We ran r2SCAN+rVV10 shifted to the HSE06 gap on Tl2CeSe2Cl2 [I4/mmm] and found that its static index of refraction (electronic only) is 2.52, its clamped-ion dielectric permittivity ε(∞) is 6.35, its refractive index n (λ = 589 nm) is 2.64, its Δn (long-wavelength limit) is 0.361, its Δn(589 nm) is 0.098 and its direct-transition absorption onset at α = 1 × 10⁴ cm⁻¹ is 1.29 eV.
When Cr1 Ge1 S3 [#11] is calculated with r2SCAN+rVV10 shifted to the HSE06 gap, the static index of refraction (electronic only) is 3.50, the clamped-ion dielectric permittivity ε(∞) is 12.3, the refractive index n (λ = 589 nm) is 4.94, the Δn (long-wavelength limit) is 0.490, the Δn(589 nm) is 1.500 and the direct-transition absorption onset at α = 1 × 10⁴ cm⁻¹ is 1.32 eV.
When Al1 Cl8 Nb1 [#63] is calculated with r2SCAN+rVV10 shifted to the HSE06 gap, the static index of refraction (electronic only) is 1.92, the clamped-ion dielectric permittivity ε(∞) is 3.67, the refractive index n (λ = 589 nm) is 2.00, the Δn (long-wavelength limit) is 0.109, the Δn(589 nm) is 0.145 and the νd is 14.
When Ag1 Cl6 Rb2 Y1 [#14] is calculated with r2SCAN+rVV10 shifted to the HSE06 gap, the static index of refraction (electronic only) is 1.72, the clamped-ion dielectric permittivity ε(∞) is 2.94, the refractive index n (λ = 589 nm) is 1.74, the Δn (long-wavelength limit) is 0.006, the Δn(589 nm) is 0.006 and the νd is 41.
We ran r2SCAN+rVV10 shifted to the HSE06 gap on formic acid (CH2O2) and found that its static index of refraction (electronic only) is 1.53, its clamped-ion dielectric permittivity ε(∞) is 2.34, its refractive index n (λ = 589 nm) is 1.54, its Δn (long-wavelength limit) is 0.206, its Δn(589 nm) is 0.216 and its νd is 65.
We ran r2SCAN+rVV10 shifted to the HSE06 gap on C12H17IO3 [#4] and found that its static index of refraction (electronic only) is 1.67, its clamped-ion dielectric permittivity ε(∞) is 2.79, its refractive index n (λ = 589 nm) is 1.70, its Δn (long-wavelength limit) is 0.129, its Δn(589 nm) is 0.143 and its νd is 38.
When Cl6 Cu1 Pd1 Tl1 [#5] is calculated with r2SCAN+rVV10 shifted to the HSE06 gap, the static index of refraction (electronic only) is 2.32, the clamped-ion dielectric permittivity ε(∞) is 5.37, the refractive index n (λ = 589 nm) is 2.79, the Δn (long-wavelength limit) is 0.182, the Δn(589 nm) is 0.522 and the direct-transition absorption onset at α = 1 × 10⁴ cm⁻¹ is 1.58 eV.
We ran r2SCAN shifted to the HSE06 gap on B2 Ge1 O6 Sr1 [#148] and found that its static index of refraction (electronic only) is 1.71, its clamped-ion dielectric permittivity ε(∞) is 2.93, its refractive index n (λ = 589 nm) is 1.73, its Δn (long-wavelength limit) is 0.065, its Δn(589 nm) is 0.069 and its νd is 67.
When Cu1 S4 Sr1 Ta1 [#11] is calculated with r2SCAN+rVV10 shifted to the HSE06 gap, the static index of refraction (electronic only) is 2.37, the clamped-ion dielectric permittivity ε(∞) is 5.64, the refractive index n (λ = 589 nm) is 2.53, the Δn (long-wavelength limit) is 0.277, the Δn(589 nm) is 0.343 and the νd is 10.
We ran r2SCAN+rVV10 shifted to the HSE06 gap on C11H10O3 [#4] and found that its static index of refraction (electronic only) is 1.88, its clamped-ion dielectric permittivity ε(∞) is 3.53, its refractive index n (λ = 589 nm) is 2.06, its Δn (long-wavelength limit) is 0.682, its Δn(589 nm) is 1.024 and its direct-transition absorption onset at α = 1 × 10⁴ cm⁻¹ is 2.68 eV.
We ran r2SCAN+U shifted to the HSE06 gap on O6 Sc1 V2 [#8] and found that its static index of refraction (electronic only) is 2.11, its clamped-ion dielectric permittivity ε(∞) is 4.46, its refractive index n (λ = 589 nm) is 2.30, its Δn (long-wavelength limit) is 0.062, its Δn(589 nm) is 0.118 and its direct-transition absorption onset at α = 1 × 10⁴ cm⁻¹ is 2.05 eV.
We ran r2SCAN+U shifted to the HSE06 gap on MnGe2O6 [C2/c] and found that its static index of refraction (electronic only) is 2.03, its clamped-ion dielectric permittivity ε(∞) is 4.11, its refractive index n (λ = 589 nm) is 2.11, its Δn (long-wavelength limit) is 0.038, its Δn(589 nm) is 0.040 and its νd is 15.